DFT results

orthorhombic Zr₂CSi [Pmm2] was studied in DFT-PBE, where its mean atomic volume equals 17 Å^3/atom.
infinite-layer CaCuO₂ was studied in PW91+U, where its mean atomic volume equals 12 Å^3/atom.